DFT results

Formula & Case & Functional & Remark & Result \\
\hline
dissociation of adsorbed C2H4 into adsorbed CH2CH and H on Ru(10-15) & - & rev-vdW-DF2 & this method missed its lab check & activation energy from the adsorbed reactant 0.51 eV; ETS relative to the gas-phase reactant -1.26 eV \\
N2(ads) → 2 N(ads) on Mo(110) with 10.7 preadsorbed F atoms per nm² & surface cell area 1.12 nm² & r2SCAN+rVV10//rev-vdW-DF2 & the same calculation in rev-vdW-DF2 missed its lab check on clean surfaces' barriers; the layer rearranges into a higher form than its reference, and a lower one may exist; the layer has a lower arrangement that the search missed & activation energy from the adsorbed reactant 0.87 eV; reverse activation energy relative to the separately adsorbed products 2.82 eV \\